At the DFT-r2SCAN level, Ca2TiSiO6 (P21/c) (remark: without LO-TO splitting) shows a highest zone-center phonon frequency of 867 cm⁻¹.